Computed values

[r2SCAN ΔSCF on r2SCAN+rVV10 geometries] β-Si3N4(10-10) with 4.5 NH2 and 4.5 NH per nm², surface N atom (bonded to H and Si, and to Hf of the adsorbate; donating an H bond to N; level with the adsorbate-free surface's top heavy atom) beside the adsorbed product of the step N-H* + Hf(NMe2)4 → N-Hf(NMe2)3* + HNMe2, coverage 0.76 per nm² (remark: its lab check passed, but had no case like this; the product may have lower forms): N 1s BE (vs. E_vac of the adsorbate-free surface, one-point calibration to experiment) = 400.61 eV, N 1s chemical shift referenced to the substrate's own N 1s line = -0.74 eV, initial-state contribution to the N 1s core-level shift relative to the substrate peak = -0.83 eV, relaxation contribution to the N 1s chemical shift with respect to the substrate peak = 0.09 eV
[RPBE ΔSCF on r2SCAN+rVV10 geometries] gaseous tris(diethylamido)aluminium (Al(NEt2)3), N atom (bonded to 2 C and Al; one of 3 alike), isolated molecule (remark: its lab check passed, but lacked some of these elements): N 1s core ionization energy (vacuum-level reference, calibrated using one measured peak) = 402.94 eV, XPS chemical shift of N 1s vs. N bonded to 3 H in NH3(g) = -2.58 eV
[PBEsol ΔSCF on r2SCAN+rVV10 geometries] amorphous SiO2 bearing 4.1 OH groups per square nanometer, N atom (in C6H20AlN3; bonded to H, 2 C and Al) of reacted Al(NMe2)3 (turned into C6H20AlN3 (with H2 from the slab, on O)), coverage = 0.69/nm2 (remark: its lab check passed, but had no case like this; one small patch, and a learned potential made the glass; the surface is metastable, as it has a lower form; other products may be lower): N 1s BE (vs. E_vac of the adsorbate-free surface, one-point calibration to experiment) = 406.70 eV
[HSE06 ΔSCF on r2SCAN+rVV10 geometries] hydroxylated (0001) slab of wurtzite ZnO (bridging OH: 5.6 nm⁻²), N atom (in C6H6N; bonded to H and C, and to Zn of the surface) of the adsorbed product of the step OH* + aniline → NHPh* + H2O, coverage = 0.92/nm2 (remark: the slab has an unscreened polarization field; the slab's own field lowers the top's lines by roughly 0.2 eV against the substrate's; the product may have lower forms): N 1s BE (vs. E_vac of the adsorbate-free surface, one-point calibration to experiment) = 400.82 eV